Simulation summary

| Crystal | Symmetry | Theory | Remark | Result |
|---|---|---|---|---|
| TiMo3Te8 | P-6m2 | rVV10 | without LO-TO splitting | highest phonon wavenumber at q = 0 (without LO–TO splitting) 270 cm⁻¹ |
| Al2Zn2O5 | #194 | PBEsol | - | formation energy from the elements -2.29 eV atom⁻¹ |